DFT results

Q: What does PBEsol give for B2 RuTi?
A: The a is 3.044 Å, the calculated density is 8.771 g/cm³, the average distance from each atom to its closest neighbor is 2.636 Å and the mean nearest-neighbour (NN) distance of ruthenium for a coordination number of 8 is 2.636 Å.
In experiments on it, a = 3.067 Å (B2).

Task: estimate the PBEsol result for SrRu2BGe2 (space group #123).
Answer: a 4.155 Å, unit-cell edge length c 5.625 Å, calculated density 7.624 g/cm³ and average distance from each atom to its closest neighbor 2.363 Å